{"formula": "C24H37AuCl4O10", "sg": "P-1, no. 2", "xc": "r2SCAN+rVV10", "volume [Å³ per atom]": 9.2}